r²SCAN gives H segregated at the Σ9 (114)[1-10] symmetric tilt grain boundary in bcc Mo (one solute atom per 0.84 nm²) (remark: not checked against measurements) a surface binding energy of the solute relative to an interstitial site in bulk Mo, negative for binding, at the most stable site on either fracture surface of -1.47 eV.
r²SCAN predicts that B at the Mo(110)/Si-terminated 3C-SiC(111) coincidence interface (one solute atom per 0.84 nm², matched at 6:5 surface cells, rotated by 19.5°, SiC strained by 2.3% and 0.2%) (remark: not checked against measurements; an idealized interface, with no sites tried inside the SiC) has an interstitial-solute segregation energy to the Mo fracture surface from bulk molybdenum (negative for favorable segregation) of -2.69 eV.